Calculated properties

Q: What does r2SCAN+rVV10 give for Ho₆P₅ (holmium phosphide) (C2/m, No. 12)?
A: The K0 is 84 GPa.

Task: estimate the r2SCAN+rVV10 result for HgIn₄Te₂Se (Cm, No. 8).
Answer: K0 23 GPa